Simulation summary

According to LDA, Au2GeBi2(110) surface [P-1] (film thickness 7.7 Å) (remark: doubtful: it includes the strain energy of another functional's geometry) has a specific surface energy of 0.50 J/m^2. According to LDA, MgIrP(010) surface [P21/c] (film thickness 10.3 Å) (remark: doubtful: it includes the strain energy of another functional's geometry) has a specific surface energy of 1.77 J/m^2. At the PBEsol level, BaCo6As4(101) surface [I4/mmm] (film thickness 3.7 Å) (remark: doubtful) shows a specific surface energy of 1.37 J/m^2. According to r2SCAN, Pt2Ni3Al5(110) surface [P2/m] (film thickness 8.2 Å) has a specific surface energy of 1.95 J/m^2. According to PET-OMat-S (machine-learned potential), the (11-20) surface of V2O3 [R-3] (7.2 Å film) has a specific surface energy of 1.29 J/m^2. At the SG4 level, Au2AgZn(10-10) surface [R-3m] (film thickness 8.4 Å) (remark: doubtful: it includes the strain energy of another functional's geometry) shows a specific surface energy of 1.10 J/m^2. According to r2SCAN+rVV10, L12-ordered AgCu3(111) surface (film thickness 8.6 Å) (remark: doubtful: it includes the strain energy of another functional's geometry) has a specific surface energy of 1.52 J/m^2. According to HSE03+SOC, TaNiAl2(110) surface [P4/mmm] (film thickness 8.0 Å) (remark: doubtful: it includes the strain energy of another functional's geometry) has a specific surface energy of 2.02 J/m^2. According to PBEsol, Pt2GeBi(100) surface [Pbcm] (film thickness 7.8 Å) has a specific surface energy of 0.62 J/m^2. At the HSE12s+SOC level, the (110) surface of Sc2IrAg [Fm-3m] (4.6 Å film) (remark: doubtful: it includes the strain energy of another functional's geometry) shows a specific surface energy of 1.28 J/m^2. At the HSE06 level, Pt3Te2(0001) surface [R32] (film thickness 10.6 Å) (remark: doubtful: it includes the strain energy of another functional's geometry) shows a specific surface energy of 1.04 J/m^2. At the PBEsol+D3 level, AgCu9(101) surface [P4/m] (film thickness 12.2 Å) (remark: doubtful: it includes the strain energy of another functional's geometry) shows a specific surface energy of 2.74 J/m^2. At the MACE-MPA-0 (machine-learned potential) level, Hf3Zr2Ti2N7(100) surface [C2/m] (film thickness 9.8 Å) shows a specific surface energy of 1.84 J/m^2. At the HSE06 level, Sc3Ir2Sn(110) surface [P4/mmm] (film thickness 8.8 Å) (remark: doubtful: it includes the strain energy of another functional's geometry) shows a specific surface energy of 1.54 J/m^2. At the EAM (force field) level, ZrAu2Al(110) surface [Fm-3m] (film thickness 7.0 Å) shows a specific surface energy of 1.02 J/m^2. At the LDA level, MgIn2P2(10-10) surface [P63/mmc] (film thickness 13.6 Å) (remark: doubtful: it includes the strain energy of another functional's geometry) shows a specific surface energy of 1.26 J/m^2.